At the r²SCAN+U level, orthorhombic BaCe$_2$O$_4$ [#62] shows a mean atomic volume of 17 Å³ per atom.
According to r2SCAN meta-GGA, tetragonal LaMg$_4$Ge$_2$ [#136] has an interband imaginary permittivity ε″ at 0.5 eV of 40, an interband imaginary permittivity ε″ at 0.75 eV of 38, an interband imaginary permittivity ε″ at 1 eV of 36, an interband imaginary permittivity ε″ at 1.25 eV of 27, an interband imaginary permittivity ε″ at 1.5 eV of 22 and an interband imaginary permittivity ε″ at 2 eV of 22.
At the r²SCAN+U level, trigonal MgInMoF$_6$ [#163] shows a mean atoms-in-molecules (AIM) basin volume for Mg of 4.5 Å³, a mean atoms-in-molecules (AIM) basin volume for In of 31.0 Å³, a mean atoms-in-molecules (AIM) basin volume for Mo of 13.4 Å³ and a mean atoms-in-molecules (AIM) basin volume for F of 16.3 Å³.
According to r²SCAN shifted to the HSE06 gap, monoclinic RbCuGaF$_6$ [#5] has a refractive index n (λ → ∞) of 1.38, an electronic dielectric constant of 1.92, a refractive index at 589 nm of 1.39, a birefringence in the long-wavelength limit of 0.035, a Δn(589 nm) of 0.037 and an Abbe number V$_d$ of 96.
According to r2SCAN meta-GGA, 119Sn Mössbauer spectroscopy of orthorhombic Ti$_{12}$Sn$_3$Sb [#47] has an average Mössbauer isomer shift (IS) referenced to CaSnO$_3$ or SnO$_2$ of 1.47 mm/s.
At the r2SCAN meta-GGA level, cubic NbGe [#198] shows an electric field gradient (EFG) V$_{zz}$ at niobium nuclei of 1.72 ×10²¹ V/m², a Nb-site field-gradient asymmetry parameter of 0.00, a Nb quadrupolar coupling magnitude of 13.3 MHz, a highest Nb NQR frequency of 2.22 MHz, an electric field gradient (EFG) V$_{zz}$ at germanium nuclei of -7.67 ×10²¹ V/m² and a Ge-site field-gradient asymmetry parameter of 0.00.
At the r²SCAN+rVV10 level, orthorhombic Hg$_2$CdSeS$_2$ [#36] shows an electron density-of-states effective mass of 0.040 m₀, a N$_c$ at 300 K of 2e+17 per cm³, a ΔE to next CB of 1.62 eV, a m$_h$ of 1.0 m₀, a density of states effective mass of holes of 1.2 m₀ and a valence-band effective DOS at 300 K of 3.4e+19 per cm³.
According to r2SCAN meta-GGA, monoclinic Ba$_3$BiO$_6$ [#14] has a mean atoms-in-molecules (AIM) basin volume for Ba of 24.4 Å³, a mean atoms-in-molecules (AIM) basin volume for Bi of 12.6 Å³ and a mean atoms-in-molecules (AIM) basin volume for O of 16.3 Å³.
According to r2SCAN meta-GGA, hexagonal Mg$_3$RhPt$_2$In$_3$ [#189] has a nearest-neighbour Rh–In distance of 2.68 Å, a nearest-neighbour Pt–In distance of 2.74 Å and a nearest-neighbour Mg–Pt distance of 2.88 Å.
At the r²SCAN+rVV10 level, BaSrCu2Sb2 [P-3m1] shows a mean Bader effective charge Q$_B$ of Ba of 1.29 e, a mean Bader effective charge Q$_B$ of Sr of 1.42 e, a mean Bader effective charge Q$_B$ of Cu of -0.24 e and a mean Bader effective charge Q$_B$ of Sb of -1.11 e.
According to r2SCAN meta-GGA, monoclinic Ca$_4$PtIn [#15] has an electric field gradient (EFG) V$_{zz}$ at indium nuclei of -7.41 ×10²¹ V/m², an In-site field-gradient asymmetry parameter of 0.69, an In quadrupolar coupling magnitude of 138 MHz and a highest In NQR frequency of 22.2 MHz.
At the r2SCAN meta-GGA level, orthorhombic SrAl$_4$S$_7$ [#31] shows a mean atoms-in-molecules (AIM) basin volume for Sr of 22.9 Å³, a mean atoms-in-molecules (AIM) basin volume for Al of 5.1 Å³ and a mean atoms-in-molecules (AIM) basin volume for S of 33.5 Å³.
At the r²SCAN+rVV10 level, monoclinic Ba$_5$ScSe$_6$ [#12] shows a nearest-neighbour Sc–Se distance of 2.87 Å and a nearest-neighbour Ba–Se distance of 3.20 Å.
According to r2SCAN meta-GGA, Ti₃AuN [Cmcm, no. 63] has a nearest-neighbour Ti–N distance of 2.07 Å and a nearest-neighbour Ti–Au distance of 2.72 Å.
At the r2SCAN meta-GGA level, cubic Ba$_2$AmRuO$_6$ [#225] shows a volume magnetization μ$_{0M}$ of 0.23 T and a spin polarization at E$_F$ of 100 %.
At the r²SCAN+rVV10 level, monoclinic CPONCl$_2$ [#14] shows an electron density-of-states effective mass of 4.5 m₀, a N$_c$ at 300 K of 2.4e+20 per cm³, a ΔE to next CB of 0.09 eV, a m$_h$ of 2.5 m₀, a density of states effective mass of holes of 2.8 m₀ and a valence-band effective DOS at 300 K of 1.2e+20 per cm³.
At the r2SCAN meta-GGA level, orthorhombic Y$_2$In$_3$Ge [#25] shows a formation energy of -0.5 eV/atom.
At the r²SCAN+rVV10 level, monoclinic Sr$_3$ZnBi [#12] shows an elastic stiffness C46 of -3.9 GPa.
At the r²SCAN + spin-orbit coupling level, NbIBrCl₂ [Immm, no. 71] shows a hole-band spin splitting of 0.00 meV, a valence-band spin-splitting coefficient α of 0.00 eV Å, a spin splitting of the conduction band of 0.00 meV and a spin-splitting coefficient α$_{CB}$ of 0.00 eV Å.
According to r2SCAN meta-GGA, orthorhombic UFeB$_4$ [#55] has a Fermi-level DOS projected onto U 6d orbitals (per eV per U atom) of 0.23, a Fermi-level DOS projected onto U 5f orbitals (per eV per U atom) of 1.96, a Fermi-level DOS projected onto Fe 3d orbitals (per eV per Fe atom) of 0.58 and a Fermi-level DOS projected onto B 2p orbitals (per eV per B atom) of 0.077.
According to r²SCAN+rVV10, monoclinic Pb$_6$PoSe$_5$ [#12] has a nearest-neighbour Pb–Se distance of 2.99 Å and a nearest-neighbour Pb–Po distance of 3.23 Å.
According to r²SCAN+U, triclinic NiTiO$_3$ [#1] has a hydrostatic pressure coefficient of the energy gap of -12.6 meV/GPa, a computed derivative of the band gap with respect to ln V of 2.52 eV, a computed direct band gap deformation potential ∂E$_g$,dir/∂ln V of 2.53 eV, a d ln μ/d ln V of the magnetic moment μ of 0.08 and a bulk modulus B of 200 GPa.
At the r²SCAN+rVV10 level, Tl3Ac3US8 [R-3m] shows an electron density-of-states effective mass of 2.4 m₀, a N$_c$ at 300 K of 9e+19 per cm³, a separation between the lowest conduction band and the next one of the same spin of 0.16 eV, an absolute energy difference between the majority- and minority-spin conduction band edges of 0.81 eV, a m$_h$ of 2.8 m₀ and a density of states effective mass of holes of 1.6 m₀.
According to r²SCAN+rVV10, SrCaNiZn [R3m] has a Fermi-level DOS projected onto Sr 4d orbitals (per eV per Sr atom) of 0.59, a Fermi-level DOS projected onto Ca 3d orbitals (per eV per Ca atom) of 0.40, a Fermi-level DOS projected onto Ni 3d orbitals (per eV per Ni atom) of 0.38 and a Fermi-level DOS projected onto Zn 3d orbitals (per eV per Zn atom) of 0.009.
According to r2SCAN meta-GGA, orthorhombic SrCu$_2$OSe [#63] has a CIE 1976 lightness of 62, a CIELAB a* of -3, a color parameter b* of -1 and a CIELAB chroma C* of 4.
According to r2SCAN meta-GGA, 193Ir Mössbauer spectroscopy of monoclinic Y$_2$Sc$_3$Ir$_2$ [#12] has an isomer shift (IS) at the Ir site relative to Ir metal of 2.73 mm/s.
At the r2SCAN meta-GGA level, orthorhombic Pd$_2$GeAs [#26] shows an As 4s orbital occupancy per atom of 1.7, a band center ε_4s − E$_F$ of occupied As states of -11.48 eV, an As 4p orbital occupancy per atom of 3.4 and a band center ε_4p − E$_F$ of occupied As states of -4.28 eV.
At the r²SCAN+rVV10 shifted to the HSE06 gap level, IrI₃ (iridium(III) iodide) [C2/m, #12] shows a refractive index n (λ → ∞) of 2.67, an electronic dielectric constant of 7.11, a refractive index at 589 nm of 3.01, a birefringence in the long-wavelength limit of 0.209, a Δn(589 nm) of 0.296 and a photon energy hν at the 1 per micron onset of direct absorption of 2.39 eV.
According to r2SCAN meta-GGA, orthorhombic CaCuSn$_3$ [#65] has a volume-normalized absorption cross section of a small nanosphere in water (400–700 nm) of 16 μm²/μm³ and a volume-normalized absorption cross section of a small nanosphere in water (700–1350 nm) of 4.4 μm²/μm³.
According to r2SCAN meta-GGA, α-cristobalite GeO$_2$ [#92] has an O quadrupolar coupling magnitude of 7.54 MHz and a highest O NQR frequency of 2.14 MHz.
At the r2SCAN meta-GGA level, tetragonal ZrNbGe$_2$Sb$_2$ [#99] shows an unscreened Drude plasma frequency ħω_p of 3.15 eV, a minimum principal-axis bare plasma energy ħω_p,min of 1.66 eV, a lowest plasmon energy of 17.96 eV, a solar-weighted absorptance of an optically thick sample of 50 %, a luminous transmittance of a 10 nm thick film of 17 % and a spectral width of the hyperbolic regime of 0.00 eV.
At the r²SCAN shifted to the HSE06 gap level, cubic NaBaYWO$_6$ [#216] shows a photon energy hν at the 10 per micron onset of direct absorption of 4.62 eV, a direct optical absorption coefficient α at λ = 589 nm of 0.00 per μm and a η$_{max}$ of an ideal 0.5 μm thick solar cell (direct transitions only) of 0.0 %.